ordered GaP0.4As0.6 [I-4m2, No. 119], neutral Ga vacancy (VGa) (next to 4 P), 30 atoms per supercell, pure elements as reference / MACE-MPA-0 (machine-learned potential) / energy of formation 3.1 eV
Hg1 La1 [P4/mmm, No. 123], substitutional Ga on the Hg site (GaHg), +3% biaxial strain in the (001) plane, 1/16 doping / GGA-PBEsol / a-axis lattice constant 3.957 Å / lattice parameter c 3.650 Å / average distance from the dopant site to its 14 nearest neighbors 3.529 Å / relative variation of the volume per atom -0.453 %
Co4HfZrSi4 [Cmmm] / GGA-PBEsol / incompressibility 203 GPa
Cd3 S1 Se1 Te1 [P3m1, No. 156] / SCAN (remark: doubtful: it includes the strain energy of another functional's geometry) / formation enthalpy -0.6 eV per atom
(1 1 0) ordered Sc0.5Al0.5N surface [P4/mmm, No. 123], 4.3 Å thick film / HSEsol / calculated E_g^dir 2.101 eV
(1 0 0) Al2 Ga1 surface [C2/m, No. 12], 21.0 Å thick film / GGA-PBE (remark: doubtful: it includes the strain energy of another functional's geometry) / γ_surf 0.6 J m-2
Mo1 S5 Se1 W2, two-dimensional structure / r²SCAN / calculated largest gap near E_F 1.767 eV / calculated energy separation between the highest filled and lowest empty states 1.767 eV
monoclinic wolframite scandium niobate / GGA-PBE (remark: doubtful: it includes the strain energy of another functional's geometry) / formation enthalpy -3.1 eV per atom
Bi2 Sb1 Sc1 Se2 Te4, two-dimensional structure / GGA-PBE (remark: doubtful) / electron affinity χ 4.5 eV
(0001) ilmenite zinc metastannate surface, 9.5 Å thick film / WC / E_vac − E_VBM 6.8 eV
Ba2CaHfZr2O9 [Amm2] / GGA-PBEsol (remark: doubtful: the cell and its end members may not have kept one structure) / ΔE_mix vs. Amm2 Ba2CaHf3O9 and Amm2 Ba2CaZr3O9 -0.566 meV atom⁻¹
Hf1 S2 Ta1 Te2 [P2/m, No. 10] / PBE+D3(BJ) / mean interlayer d-spacing 6.391 Å
(0 1 0) Al1 As4 Ga1 In2 surface [Cm, No. 8], 10.4 Å thick film / r²SCAN (remark: doubtful: it includes the strain energy of another functional's geometry) / γ_surf 0.7 J m-2
(0 0 1) magnesium titanate surface [C2/m, No. 12], 17.8 Å thick film / LDA / electron affinity χ 6.3 eV
BST50 [P4mm, No. 99], substitutional N on the O site (NO) (site 4 of 4), dopant: N, 16.7% / r²SCAN (remark: doubtful) / max. atomic spin moment m_s 0.553 μB
cotunnite (PbCl2) [Pnma], (010) surface, 9.0 Å film / GGA-PBEsol / electron affinity χ 3.5 eV